DFT results

LAK gives a neutral missing germanium atom (next to 4 Ge) in SnGe4C (No. 156) (relative to the pure elements, supercell of 24 atoms) (remark: doubtful: it includes the strain energy of another functional's geometry) an energy of formation of 0.5 eV.
SevenNet-l3i5 (machine-learned potential) predicts that a neutral Si vacancy (site 2 of 2) in NbTi3Si4 (Pmmm) (32-atom cell, from the pure elements) has an energy of formation of 1.2 eV.